First-principles data

rVV10 run on rhombohedral Ir3S8 in #148 finished: N(E) within ~0.4 eV of E_F = 0.250 states/eV per atom
HISS run on tetragonal CrPd5P in #123, neutral P-on-Cr antisite, calculated in a cell of 28 atoms finished: N(E) within ~0.4 eV of E_F = 0.245 states/eV per atom, near-E_F spin polarization = 32.55 %, net spin magnetisation per cell = 12 μ_B, highest spin magnetic moment among all atomic sites = 3.981 μ_B